Substitutional Co on the Al site in manganese aluminum (MnAl) (space group Pm-3m) (1 in 16) was studied in r²SCAN, where its substitution energy equals -0.1 eV. Within HISS, substitutional vanadium on the Sr site in tetragonal strontium molybdate(VI) (1 in 8) is found to have a computed widest band gap in the vicinity of the Fermi level of 3.757 eV, a computed electronic gap between occupied and empty levels of 3.757 eV, a total magnetization of the cell of 3 Bohr magnetons and a largest atomic spin magnetic moment of 2.461 Bohr magnetons.